[harmonic transition-state theory on r2SCAN+rVV10//rev-vdW-DF2] HCOOH* decomposition to COOH* + H* over Ru(0001) in the presence of coadsorbed ethylcyclopentadienyl (EtCp) at 1.9 nm⁻², 1.59 nm² cell (remark: the same calculation in rev-vdW-DF2 missed its lab check on clean surfaces' barriers; any barrier to entering the layer is left out): log10(reaction probability per collision from the gas) at 300 °C, site blocking by the layer ignored = 0.0
[harmonic transition-state theory on RPBE//rev-vdW-DF2] N2H4* → NH2NH* + H* on Mo(110) precovered with 8.9 Cl/nm², 1.12 nm² cell (remark: the barrier may be too high, as the path starts above the reactants' lowest state; the layer rearranges into a higher form than its reference, and a lower one may exist): log10(reaction probability per collision from the gas) at 300 °C, site blocking by the layer ignored = -21.6